Calculated properties

B2GP-PLYP-D3(BJ)//ωB97X-D3(BJ) run on gas-phase dissociative electron attachment e⁻ + GeF(dmamp) → Ge(dmamp)⁻ (rearranged) + F, dmamp: 1-dimethylamino-2-methyl-2-propoxo (remark: not checked against measurements) finished: thermodynamic energy threshold E_thr at 0 K = 5.66 eV
a collision-limit estimate on ωB97M-V//PBE0-D3(BJ) run on gas-phase reaction HfCl3(OH) → HfCl2(OH) + Cl (remark: not checked against measurements) finished: upper limit of log10 k∞ (k∞ in s⁻¹) at 200 °C = -39.1, upper limit of log10 k∞ (k∞ in s⁻¹) at 300 °C = -29.3, upper limit of log10 k∞ (k∞ in s⁻¹) at 400 °C = -22.5
r2SCAN+rVV10 run on Hf₀.₅Zr₀.₅O₂ in the polar orthorhombic Pca2_1 structure with Y replacing 3.12% and Sc replacing 3.12% of the cations, charge-balanced by vacancies on 1.56% of the O sites, fully relaxed, single Hf₁₅Zr₁₅YScO₆₃ SQS finished: average Born effective charge of Y = 3.99 e, average Born effective charge of Hf = 5.21 e, average Born effective charge of Zr = 5.30 e, average Born effective charge of Sc = 3.83 e, average Born effective charge of O = -2.63 e
r2SCAN+rVV10 run on 6-atom aluminum cluster supported on hydroxylated α-Al₂O₃(0001) bearing 15.3 bridging OH per square nanometre (remark: this method missed its lab check; reactions weren't searched for, so a lower one may exist) finished: energy difference E(surface bonds broken) − E(lowest intact form) = -1.19 eV